{"formula": "Fe5CoRh2 intermetallic", "sg": "P4_2/mmc, no. 131", "xc": "PBEsol", "theoretical density [g/cm3]": 9.322, "average nearest-neighbor distance ⟨dNN⟩ [Å]": 2.480, "unit-cell parameter a [Å]": 5.792, "cell parameter along the c axis [Å]": 5.778}
{"formula": "calcium magnesium rhodium oxide Ca2MgRhO6", "sg": "R-3, no. 148", "case": "-1.2% biaxial strain in the (0001) plane", "xc": "r2SCAN", "remark": "not the ground state", "unit-cell parameter a [Å]": 5.438, "cell parameter along the c axis [Å]": 13.22, "theoretical density [g/cm3]": 4.463, "average nearest-neighbor distance ⟨dNN⟩ [Å]": 2.001, "shortest center-to-vertex distance in the Ca coordination polyhedron [Å]": 2.312, "distance from calcium to the furthest atom in its first coordination sphere [Å]": 2.312}
{"formula": "Pb2SnS3", "sg": "Immm", "case": "started as Immm", "xc": "PBEsol", "modulus of rigidity (Hill average) [GPa]": 33.09, "VRH-averaged elastic modulus E [GPa]": 83.94, "Poisson's ratio (Voigt–Reuss–Hill average)": 0.269, "longitudinal acoustic velocity (polycrystalline average) [km s⁻¹]": 3.873, "polycrystalline transverse sound velocity [km s⁻¹]": 2.179, "Debye temperature from elastic constants [K]": 246.9}
{"formula": "Ga2Ge2Te7", "sg": "C2/m", "xc": "PBEsol", "V/N [Å^3/atom]": 36.0}
{"formula": "strontium zinc silicide Sr3Zn4Si2", "sg": "C2/m, no. 12", "case": "at 3 GPa", "xc": "r2SCAN", "V/N [Å^3/atom]": 22.8}
{"formula": "yttrium sodium lead sulfide YNaPb2S4", "sg": "P2/m, no. 10", "xc": "r2SCAN50", "calculated Eg (direct) [eV]": 4.071}
{"formula": "iron sulfide Fe3S4", "sg": "R-3m, no. 166", "xc": "r2SCAN+rVV10", "remark": "doubtful", "formation energy per atom [eV atom⁻¹]": -0.36}
{"formula": "NiHf intermetallic", "sg": "Pm-3m, no. 221", "case": "on the lattice of NiTi", "xc": "r2SCAN", "magnetic moment [μB/atom]": 0.00}
{"formula": "yttrium rhodium carbide YRhC", "sg": "P4_2/mmc, no. 131", "xc": "r2SCAN", "bulk modulus B0 [GPa]": 145}
{"formula": "BaMn2PSb", "sg": "I4mm", "case": "no spin", "xc": "PBEsol", "V/N [Å^3/atom]": 20.0}
{"formula": "NbRu2Pt intermetallic", "sg": "P4/mmm, no. 123", "xc": "PET-OMat-S (machine-learned potential)", "modulus of rigidity (Hill average) [GPa]": 146.1, "VRH-averaged elastic modulus E [GPa]": 368.4, "elastic modulus C11 [GPa]": 401.0, "elastic modulus C12 [GPa]": 174.2, "elastic modulus C13 [GPa]": 199.3, "elastic modulus C33 [GPa]": 365.2}
{"formula": "PbHg3Se3Te", "sg": "Pmm2, no. 25", "xc": "HSE06", "calculated energy gap [eV]": 1.13}